Computed values

Hf$_2$MoPtSi$_2$ [Pmc2$_1$], point defect Sn$_\text{Si}$ (site 1 of 2), substitution level 1/8 by r2SCAN+SOC → D(E) averaged from about 0.4 eV below to about 0.4 eV above E$_F$ 0.529 states/eV per atom